DFT results

corundum-type dititanium trioxide by SevenNet-0 (machine-learned potential) -> formation energy per atom -2.93 eV atom⁻¹; vs measured: formation enthalpy = -1520 kJ/mol, or -3.15 eV/atom (α, 298 K)
CSeTiZr in R3m, neutral point defect Ti_Zr, 28-atom cell, from the pure elements by RPBE (remark: doubtful: it includes the strain energy of another functional's geometry) -> defect formation energy 0.07 eV